Computed values

According to BLYP, the AlSnS<sub>2</sub>(11-20) surface [#166] (3.5 Å thick film) (remark: doubtful: it includes the strain energy of another functional's geometry) has a surface energy of -0.06 J/m2.
At the DFT (r2SCAN) level, a neutral O vacancy (next to 6 Sc) in Sc3ZrO [Cm] (30-atom cell) shows a mean outward shift of the defect site's first shell of neighbours of 0.072 Å and a largest shift of a host atom of 0.115 Å.
According to DFT (r2SCAN), Co substituting for Ru in RuAgO4 [C2/c] (1 in 4) (remark: doubtful) has a substitution energy of 2.14 eV.
According to BEEF-vdW, Sc<sub>6</sub>Ru<sub>5</sub> [#71] has a volume of 18.1 Å³/atom.
At the r²SCAN+D3(BJ) level, a Si<sub>Ge</sub> center in Ru<sub>4</sub>Zn<sub>2</sub>GaGe [#123] (substituted fraction x = 1/4) shows a density of states within about 0.4 eV of the Fermi level of 0.954 states/eV per atom.
According to hybrid DFT (HSE06), a neutral Vac<sub>In</sub> center (site 2 of 2) in InGaAs<sub>2</sub> [#146] (32-atom host supercell, chemical potentials taken from the elemental phases) (remark: doubtful: it includes the strain energy of another functional's geometry) has a defect formation energy of 2.76 eV.
According to DFT-PBEsol, Ni<sub>5</sub>Ag<sub>3</sub> [#65] has a shear modulus (Hill average) of 63.08 GPa, a Young's modulus (Hill average) of 168.9 GPa, a Poisson's ratio (Hill average) of 0.339, a longitudinal speed of sound in a polycrystal of 5.065 km/s, a transverse speed of sound in a polycrystal of 2.502 km/s and an elastic Debye temperature of 358.3 K.
According to r²SCAN+rVV10, a V_O× center in K2O6RuSc [#225] (supercell of 40 atoms) has a density of states within about 0.4 eV of the Fermi level of 0.465 states/eV per atom.
At the DFT-PBEsol level, a P<sub>Si</sub> center in Zr<sub>2</sub>TaSiC<sub>4</sub> [#156] (substituted fraction x = 1/4) shows a density of states within about 0.4 eV of the Fermi level of 0.360 states/eV per atom.
According to DFT (r2SCAN), Pd<sub>3</sub>AuSn [#15] has a shortest distance between two atoms of 2.748 Å.
At the DFT (LDA) level, the (110) surface of Mg2La8In [C2/m] (10.4 Å film) shows a work function of 2.96 eV.
According to PBEsol+DMFT, RuPd3Ni2 [P2/m] has a largest lasting moment of a d shell in the paramagnet of 0.741 μB, a largest instantaneous moment of a d shell of 1.726 μB and a mass enhancement of the quasiparticles of 1.793.
At the DFT-PBEsol level, the TaCo<sub>4</sub>Ga<sub>3</sub>(100) surface [#139] (4.1 Å thick film) shows a density of states within about 0.2 eV of the Fermi level of 0.981 states/eV per atom and a largest spin moment on one atom of 0.000 μB.
At the DFT (r2SCAN) level, the (10-10) surface of ScCu3Ga2 [P63/mmc] (7.2 Å film) shows a work function of 4.40 eV.
At the DFT (r2SCAN) level, Ca<sub>2</sub>Rh [#225] shows a density of states within about 0.2 eV of the Fermi level of 0.791 states/eV per atom and a mean Fermi velocity of 3.942 10⁵ m/s.
According to DFT-PBEsol, the Y<sub>2</sub>PdAg(110) surface [#123] (14.9 Å thick film) (remark: doubtful) has a density of states within about 0.2 eV of the Fermi level of 0.707 states/eV per atom.
At the hybrid DFT (HSE06) level, B<sub>3</sub>NPAs [#8] shows a theoretical band gap of 0.00 eV.
According to HISS, Zn<sub>2</sub>WO<sub>4</sub> [#15] has a theoretical band gap of 2.13 eV.
At the r²SCAN+rVV10 level, CaV3O8 [C2/m] shows a net moment of 0.08 μB/atom.
According to HSEsol, the GeO<sub>2</sub>(100) surface [#33] (5.2 Å thick film) has an ionization energy of 9.46 eV.
At the hybrid DFT (HSE06) level, a neutral B interstitial in Mg2YAg [Cmcm] (32-atom cell, from the pure elements) (remark: doubtful: it includes the strain energy of another functional's geometry) shows a defect formation energy of 1.12 eV.
At the hybrid DFT (HSE06) level, the Pd<sub>3</sub>Au<sub>2</sub>AgSn<sub>6</sub>(100) surface [#12] (19.8 Å thick film) shows a work function of 4.41 eV.
According to hybrid DFT (HSE06), the Sr<sub>2</sub>BeP<sub>2</sub>(100) surface [#36] (3.9 Å thick film) has a theoretical smallest direct gap of 2.136 eV.
According to hybrid DFT (HSE06), the SrBi<sub>2</sub>O<sub>6</sub>(10-11) surface [#193] (8.8 Å thick film) has an electron affinity of 5.95 eV.